Calculated properties

Formula  Space group  Case  Functional  Surface energy σ [J m-2]
tetragonal LiMgSbO$_{4}$ (001) surface  P4$_{1}$22, #91  -  r2SCAN+rVV10  1.26
tetragonal ZnBe$_{3}$O$_{4}$ (102) surface  I$\bar{4}$2m, #121  -  r2SCAN  1.26
monoclinic AlNbO$_{4}$ (110) surface  C2/m, #12  -  r2SCAN  0.98
tetragonal Zr$_{4}$Co$_{4}$Si$_{7}$ (501) surface  I4/mmm, #139  no spin  r2SCAN  2.26
monoclinic Cu$_{2}$SnSe$_{2}$S (001) surface  Cc, #9  -  r2SCAN  0.30
SrLa2Te4  I-42d  (112) surface  r2SCAN  0.49
tetragonal Nb$_{3}$B$_{2}$ (111) surface  P4/mbm, #127  -  r2SCAN  3.17
Rb2S3  Cmc21  (110) surface  r2SCAN+rVV10  0.27
tetragonal Ti$_{2}$ZnAl (001) surface  P4/mmm, #123  -  r2SCAN  2.00
zinc blende AlSb (100) surface  -  -  r2SCAN+rVV10  0.99
tetragonal GaGe$_{2}$Sb (111) surface  I$\bar{4}$2d, #122  -  r2SCAN+rVV10  0.90
LaNb7O12  P21/c  (101) surface  r2SCAN  1.54
tetragonal In$_{2}$SnTe (110) surface  I$\bar{4}$2d, #122  -  r2SCAN+rVV10  0.48
orthorhombic PrNiHg (170) surface  Cmcm, #63  no spin  r2SCAN  0.96
D8₈ Mn$_{5}$Si$_{3}$ (11$\bar{2}$2) surface  -  -  r2SCAN  1.74
spinel MgCr$_{2}$O$_{4}$ (331) surface  -  -  PBEsol  1.88